Calculated properties

[DFT-PBEsol] orthorhombic Rh₃Ni intermetallic (space group #47): electronic DOS in a window of about ±0.2 eV centered on the Fermi energy = 1.553 states/eV per atom, mean carrier speed at the Fermi energy = 2.817 10⁵ m/s, modulus of rigidity (Hill average) = 142.7 GPa, polycrystalline Young's modulus (Hill) = 365.7 GPa, polycrystalline Poisson's ratio ν (Hill average) = 0.282, isotropic aggregate VP = 6.277 km/s
[optB88-vdW] ZrTi2MoGe2 (space group P4mm): electronic DOS in a window of about ±0.4 eV centered on the Fermi energy = 0.701 states/eV per atom